DFT results

At the r²SCAN level, ordered In0.5Ga0.5Sb [No. 160] shows a calculated density of 5.548 g/cm³, a mean nearest-neighbour distance of 2.716 angstrom, a unit-cell edge length a of 4.487 angstrom, a unit cell dimension c of 44.10 angstrom and a mean distance between the antimony site and the 4 closest atoms of 2.752 angstrom.